Calculated properties

ZrN [Fm-3m, No. 225], Hf dissolved, chemical potentials bounded by the elemental phases or spontaneous vacancy formation, competing compounds not considered; RPBE on r2SCAN geometries (remark: the same calculation in r2SCAN missed its lab check); equilibrium activation energy for diffusion by the Zr vacancy mechanism, relative to its most stable site (Zr-rich limit) 6.16 eV; equilibrium activation energy Q for diffusion via Zr vacancies in the N-rich limit, measured from its lowest-energy site 4.19 eV